With harmonic transition-state theory on RPBE//rev-vdW-DF2, we obtain for MoO(C<sub>6</sub>H<sub>6</sub>)* dissociation into MoO* and C<sub>6</sub>H<sub>6</sub>* on Mo(111) (remark: no saddle, as the path falls straight to the products) a log10 of the forward rate constant in s⁻¹ (200 °C) of 6.7, a log10 of the forward rate constant in s⁻¹ (300 °C) of 7.9, a log10 of the forward rate constant in s⁻¹ (400 °C) of 8.7 and a log10 of the backward rate constant in s⁻¹ (300 °C, per site at unit coverages) of 9.0.

With harmonic transition-state theory on rev-vdW-DF2, we obtain for cyclo[C(CC)CCC(CH<sub>3</sub>)(O)CHCH]* → CH<sub>3</sub>C(O)CHCHC(CC)CC* on Ru(10-11) (remark: this method missed its lab check on barriers) a log10 of the forward rate constant in s⁻¹ (200 °C) of 4.8, a log10 of the forward rate constant in s⁻¹ (300 °C) of 6.3, a log10 of the forward rate constant in s⁻¹ (400 °C) of 7.4 and a log10 of the backward rate constant in s⁻¹ (300 °C) of 2.3.